formula & system & theory & remark & C 1s core-level binding energy (CLBE, from the surface's pre-adsorption vacuum level, aligned to one measured peak) [eV] \\
\hline
hydroxylated m-HfO$_{2}$($\bar{1}$11) with terminal and bridging OH coverages of 2.3 and 2.3 nm⁻² & C atom (in C9H16HfN2; bonded to 3 H and N; one of 3 alike) of the adsorbed product of the step O-Hf(C5H5)(NMe2)2* + O → O-Hf(C5H5)(NMe2)(NMeCH2)* + OH (earlier: HfCp(NMe2)3 binds at O-H and loses NMe2 as HNMe2), surface coverage 0.76 nm⁻² & HSE06 ΔSCF on r2SCAN+rVV10 geometries & its lab check passed, but had no case like this; the product may have lower forms & 290.34 \\
non-crystalline SiO$_{2}$ carrying 4.1 fluorine atoms per nm² of surface & C atom (bonded to 2 H, N and C) of intact adsorbed (3-aminopropyl)triethoxysilane, surface coverage 0.69 nm⁻² & r2SCAN ΔSCF on r2SCAN+rVV10 geometries & its lab check passed, but had no case like this; one small patch, and a learned potential made the glass; the surface is metastable, as it has a lower form & 291.89 \\